## Ag$_2$CdGeTe$_2$Se$_2$ (C2, #5)
r²SCAN+rVV10 results
mean atomic volume: 28.5 A^3/atom